First-principles data

formula; space group; method; remark; result
cubic LaZn (100)/cubic SrO (100); -; r2SCAN+rVV10; this method failed a lab check: work of separation; ideal work of separation 1.43 J/m2
Mo(110) on MgWO4(−111) (wolframite structure); -; r2SCAN+rVV10 with HSE06 band edges; -; E_c − E_F at the interface 0.989 eV
Pt₂Si–Si (110) interface; -; r2SCAN; -; interfacial energy σ 0.602 J/m2
P-4m2 InGaAs2(100) [zincblende (110)] on Fd-3m Ge(110); -; r2SCAN+rVV10 with HSE06 band edges; -; "VBO (InGaAs₂ − Ge) -0.444 eV; CBO (InGaAs₂ − Ge) -0.556 eV"
orthorhombic NaAlF₄ (010)/hexagonal ZnO (112̄0); -; r2SCAN+rVV10; -; "ideal work of separation 0.458 J/m2; minimum distance across the interface d_min 2.26 angstrom; interface dipole barrier -0.999 eV"
La₂Zr₂Cu₂O; I4/mmm; r2SCAN; -; "energy released on reaction with solid magnesium 0.25 eV per Mg atom; mass of Mg taken up in step 1 relative to initial sample mass 2.6 %"
Hf₉HgSn₂; P4/mmm; r2SCAN, for its lowest face; -; "surface formation energy per unit area 1.63 J/m2; Φ 4.16 eV"
Na₂ZnSiS₄; I4̄; r2SCAN; -; high-frequency dielectric constant ε_∞ (r2SCAN) 4.10